ωB97X-D3(BJ) run on the reactant complex of the gas-phase reaction Al(CH3CH(CH3)O)(CH3)2 + cyclo[OSiH2OSiH2] → Al(OSiH2OSiH2CH3)(CH3CH(CH3)O)(CH3), singlet; second reactant: a molecular model of a siloxane ring of two Si; surface modeled: silica finished: Al-C distance (bond that the reaction breaks) = 1.97 Å, Al-C Mayer bond order (bond that the reaction breaks) = 1.11, Si-O distance (bond that the reaction breaks) = 1.72 Å, Si-O Mayer bond order (bond that the reaction breaks) = 0.88, Al-O distance (bond that the reaction forms) = 1.96 Å, Al-O Mayer bond order (bond that the reaction forms) = 0.46
r²SCAN+rVV10//rev-vdW-DF2 run on the reaction SiF2CH3* → CH3* + SiF2* on Si-terminated PtSi(011) (axes b < a < c) (remark: the same calculation in rev-vdW-DF2 missed its lab check) finished: activation barrier from the adsorbed reactant = 1.28 eV
DFT (LDA) run on tetragonal (P42/nmc) HfO2 with Gd on 3.12% of the cation sites, Sc on 3.12% of the cation sites and compensating vacancies on 1.56% of the O sites, stress-free, one quasi-random Hf30GdScO63 cell (remark: not checked against measurements; the tetragonal cell is distorted, and is tetragonal only on average) finished: mean optical permittivity = 5.13
DFT-r2SCAN run on amorphous InGaZnO4 generated with a cooling rate of 3 K/ps, O atom (bonded to 1 In and 2 Ga; 2.62 Å from the defect) at an O vacancy (charge +2; the missing O was bonded to 1 In and 2 Ga; nearest metals Ga at 2.2 Å, In at 2.5 Å, Ga at 2.7 Å, Ga at 3.2 Å and In at 3.7 Å) (remark: such values missed their lab check; a learned potential made the glass; includes a lasting rearrangement of the glass) finished: quadrupole coupling C_Q of ¹⁷O = 5.34 MHz, field-gradient asymmetry η = 0.14
RPBE//rev-vdW-DF2 run on reaction Ru(Me-amd)2(CO)2* → Ru(Me-amd)2(CO)* + CO* on Al-terminated RuAl(100), Me-amd: N,N'-dimethylacetamidinate (remark: this method puts whole depositions too far uphill) finished: reaction energy (each species adsorbed separately) = -1.94 eV
B2GP-PLYP-D3(BJ)//ωB97X-D3(BJ) run on gas-phase DEA reaction Zr(O)H2 + e⁻ → ZrH2 + O⁻ (remark: not checked against measurements) finished: thermochemical threshold energy at 0 K = 6.67 eV
r²SCAN on r²SCAN+rVV10 geometries run on amorphous Al2O3 surface with F at an areal density of 7.2 atoms/nm², F atom (bonded to Xe, and to Al of the surface) of intact adsorbed XeF2, coverage = 0.90/nm2 (remark: one small patch, and a learned potential made the glass; the surface is metastable, as it has a lower form; at best metastable, as a reacted form is lower) finished: Bader charge of F (ground state) = -0.72 e
PBEsol ΔSCF on r²SCAN+rVV10 geometries run on clean Si-Co-Si trilayer-terminated CoSi2(111), F atom (bonded to Ti; F-Ti 1.77 Å) of intact adsorbed TiF4, coverage = 0.91/nm2 (remark: not checked against measurements) finished: core-level F 1s binding-energy shift (relative to F bonded to Ti in gaseous TiF4, after adding the adsorbate-free surface's work function) = -3.55 eV
r²SCAN with semicore states run on amorphous phase of In-Ga-Zn-O with 4:1:1 cation stoichiometry, O atom (bonded to 1 In, 1 Ga and 1 Zn at 1.83 to 2.14 Å), quenched sample no. 4, free of defects (remark: such values missed their lab check; a learned potential made the glass) finished: quadrupole coupling C_Q of ¹⁷O = 4.90 MHz
DFT-PBEsol run on monoclinic (P21/c) Hf0.5Zr0.5O2 with Nb on 6.25% of the cation sites and N on 3.12% of the anion sites, stress-free, one quasi-random Hf15Zr15Nb2O62N2 cell (remark: not checked against measurements) finished: shortest edge of the pseudocubic cell = 5.106 Å, middle edge of the pseudocubic cell = 5.179 Å, longest edge of the pseudocubic cell = 5.289 Å
B3LYP-D4/C-PCM run on HF-mediated Si–N bond breaking with H3O⁺ participation in the SiF3-NHSiH3 cluster model of SiN_x in aqueous media, 1 M pre-complexed etchant, +3 explicit H2O, associative route (remark: this method missed its lab check; rough, as its top isn't a saddle; ωB97M-V's Si-N barriers are far below those from measured etch rates) finished: Gibbs energy rise at 25 °C (between the two points that set ωB97M-V's barrier) = 58.6 kJ/mol
ωB97X-D3(BJ) run on gaseous TiCpH⁺, doublet, cation of: (cyclopentadienyl)hydridotitanium finished: Hirshfeld charge on the Ti atom = 0.82 e, Hirshfeld charge on the cyclopentadienyl ligand = 0.33 e, Hirshfeld charge on the lone H on the central Ti = -0.15 e, Hirshfeld spin population on the Ti atom = 0.99, Hirshfeld spin population on the cyclopentadienyl ligand = 0.04, Hirshfeld spin population on the lone H on the central Ti = -0.02